{"compound": "amorphous SiO2 with 4.1 OH per nm²", "system": "reaction O-H* + MoCl5 → O-MoCl4* + HCl at a full inhibitor layer of butylphosphonic acid (bound by BuPO3H2 + OH* → PC4H10O3* + H2O; 3.4 per nm²), less one molecule per cell,, 1.45 nm² cell", "method": "rev-vdW-DF2//r2SCAN+rVV10", "remark": "not checked against measurements; from a constrained structure, not a true saddle; one patch of a glass that a learned potential made; the slab has a lower form", "transition-state energy (relative to the separated reactants) [eV]": 0.48, "activation barrier (from the adsorbed state) [eV]": 2.01, "shift of the transition-state energy by the inhibitor (inhibited less uninhibited surface, each at its best site) [eV]": 0.79}